First-principles data

formula, space group, measured, method, remark, result
CoMnGe, P4/nmm, -, r2SCAN, -, interband contribution to ε_2 at 3 eV 14; interband contribution to ε_2 at 5 eV 7.5
CsZnCrTe3, P21/m, -, r2SCAN+rVV10, -, magnitude of the Zn quadrupole coupling constant 7.23 MHz; position of the highest-frequency peak in the zinc NQR spectrum 2.17 MHz; EFG V_zz (Cr) 1.30 ×10²¹ V/m²; asymmetry parameter of the electric field gradient at Cr 0.47; magnitude of the Cr quadrupole coupling constant 4.72 MHz; position of the highest-frequency peak in the chromium NQR spectrum 2.45 MHz
Np2MgCs2S6, C2/m, -, r2SCAN+rVV10 shifted to the HSE06 gap, -, zero-frequency electronic refractive index 2.14; electronic dielectric constant 4.57; refractive index n (λ = 589 nm) 2.25; Δn(λ → ∞) 0.163; optical anisotropy Δn (589 nm) 0.248; direct absorption onset at α = 1 μm⁻¹ 2.57 eV
PuCdTlTe3, Cmcm, -, r2SCAN+rVV10, -, avg. Bader vol. (Tl) 31.8 Å³; avg. Bader vol. (Cd) 21.6 Å³; avg. Bader vol. (Pu) 23.1 Å³; avg. Bader vol. (Te) 41.5 Å³
La6As3Te2Se, C2/m, -, r2SCAN+rVV10, -, EFG V_zz (Te) 0.57 ×10²¹ V/m²; asymmetry parameter of the electric field gradient at Te 0.77; EFG V_zz (Se) -0.62 ×10²¹ V/m²; asymmetry parameter of the electric field gradient at Se 0.36
PtPd6Ge2, R-3m, -, r2SCAN, -, occupation n_4d per Pd atom 9.3; E_F-referenced center of mass of the occupied Pd 4d partial DOS -2.98 eV; occupation n_5d per Pt atom 9.0; E_F-referenced center of mass of the occupied Pt 5d partial DOS -3.47 eV; occupation n_4s per Ge atom 1.4; E_F-referenced center of mass of the occupied Ge 4s partial DOS -9.56 eV
NpKO3, Pnma, -, r2SCAN, -, absolute value of the spin moment μ_S at the Np site (SOC included) 1.61 μ_B; total spin magnetization with SOC 1.87 μB per formula unit
Au4NiSc5, P4/mmm, -, r2SCAN, -, average volume per atom 18.6 Å³ per atom
AlY2B2, Cmmm, -, r2SCAN, -, formation energy -0.50 eV per atom
PuPaSe4, P4/mmm, -, r2SCAN+rVV10, -, average volume per atom 26.3 Å³ per atom
Tm2Te5, Cmcm, -, HSE06, 4f levels left out, theoretical bandgap 0.00 eV
FeGdRbO3, P21/m, -, HSE06, -, theoretical minimum direct band gap 2.50 eV
MnW2B2, Immm, -, r2SCAN, -, electronic density of states N(E_F) with SO coupling 0.44 per eV per atom; cohesive energy including spin-orbit coupling 6.53 eV per atom
Pb2MnCl6, P42/mnm, -, r2SCAN+U+rVV10, -, magnetic moment per atom 0.00 μ_B/atom
Ca3InAl, Cmcm, -, r2SCAN, -, plasma frequency 4.58 eV; root-mean-square Fermi velocity 7.16 ×10⁵ m/s; product of resistivity and mean free path 18.3 ×10⁻¹⁶ Ω m²; plasma frequency along the direction where it is lowest 4.57 eV; plasma frequency along the direction where it is highest 4.59 eV; product of resistivity and electron mean free path along the most favourable axis 17.2 ×10⁻¹⁶ Ω m²
TiAuF6, C2/m, -, r2SCAN+U+rVV10, elastically unstable, stiffness coefficient c11 29.8 GPa; stiffness coefficient c12 31.4 GPa; stiffness coefficient c13 31.4 GPa; stiffness coefficient c22 107 GPa; stiffness coefficient c23 43.8 GPa; stiffness coefficient c33 56.7 GPa
paracostibite (CoSbS), -, -, r2SCAN, -, EFG V_zz (Co) -2.74 ×10²¹ V/m²; asymmetry parameter of the electric field gradient at Co 0.56; magnitude of the Co quadrupole coupling constant 27.9 MHz; position of the highest-frequency peak in the cobalt NQR spectrum 5.77 MHz; EFG V_zz (Sb) 37.1 ×10²¹ V/m²; asymmetry parameter of the electric field gradient at Sb 0.16
AlZn6Mg5, Immm, -, r2SCAN, -, g(E_F) 0.29 per eV per atom
LaCaON, Pmma, -, r2SCAN shifted to the HSE06 gap, -, n_a(589 nm) 2.17; index of refraction for b-polarized light (589 nm) 2.52; index of refraction along c at a wavelength of 589 nm 2.21
GeI2O6F2, P21, -, r2SCAN+rVV10, -, EFG V_zz (Ge) 2.61 ×10²¹ V/m²; asymmetry parameter of the electric field gradient at Ge 0.61; magnitude of the Ge quadrupole coupling constant 12.4 MHz; position of the highest-frequency peak in the germanium NQR spectrum 2.00 MHz
C26H40O2, P-1, -, r2SCAN+rVV10, -, effective electron mass at 3° to the a direction 4.6 mₑ; effective electron mass along a direction 5° from [010] 12 mₑ
ZnS, P63mc, "ZnS (β, F-43m): band gap 3.54 eV (300 K)", HSE06, -, theoretical bandgap 3.38 eV
YAg6Si2, P4/mmm, -, r2SCAN, -, stiffness coefficient c11 138 GPa; stiffness coefficient c12 79.5 GPa; stiffness coefficient c13 90.7 GPa; stiffness coefficient c33 133 GPa; stiffness coefficient c44 45.6 GPa; stiffness coefficient c66 47.3 GPa
GaMg2La, Cmcm, -, r2SCAN, -, formation energy -0.37 eV per atom
Rb2AgFeCl6, Fm-3m, -, r2SCAN+U+rVV10, -, theoretical bandgap 1.10 eV
Sr2CrN3, P-1, -, r2SCAN, -, hole mass 30° off the ab-plane normal 2.2 mₑ; hole mass 31° off the bc-plane normal 6.2 mₑ; hole effective mass at 30° from the b axis 8.3 mₑ
MgPbF6, R-3, -, r2SCAN shifted to the HSE06 gap, -, zero-frequency electronic refractive index 1.51; electronic dielectric constant 2.29; refractive index n (λ = 589 nm) 1.53; Δn(λ → ∞) 0.001; optical anisotropy Δn (589 nm) 0.001; Abbe value 46
(C2H6OS)(CHBr3), Cc, -, r2SCAN+rVV10, -, K/G 2.30; longitudinal wave speed c_L 2.46 km/s; S-wave velocity V_S 1.29 km/s; average acoustic velocity 1.44 km/s; Debye temperature 177 K; lower limit of lattice thermal conductivity 0.48 W/(m K)
SrCuPS4, I-4, -, r2SCAN+rVV10, -, formation energy -0.93 eV per atom
WMoSe4, Cmm2, -, r2SCAN+rVV10, -, effective hole mass for density of states calculations 0.97 mₑ; VB effective density of states at room temperature 2.4e+19 cm⁻³; energy separation ΔE to the next valence band 0.68 eV
BaLaMg2Ru, P4/mmm, -, r2SCAN, "metallic, and in good metals electrons carry most of the heat", K/G 1.80; longitudinal wave speed c_L 3.82 km/s; S-wave velocity V_S 2.16 km/s; average acoustic velocity 2.40 km/s; Debye temperature 230 K; lower limit of lattice thermal conductivity 0.47 W/(m K)
SnRh2Sb, P21/m, -, r2SCAN, -, plasma frequency 3.59 eV; root-mean-square Fermi velocity 7.15 ×10⁵ m/s; product of resistivity and mean free path 28.2 ×10⁻¹⁶ Ω m²; plasma frequency along the direction where it is lowest 2.55 eV; plasma frequency along the direction where it is highest 4.86 eV; product of resistivity and electron mean free path along the most favourable axis 15.8 ×10⁻¹⁶ Ω m²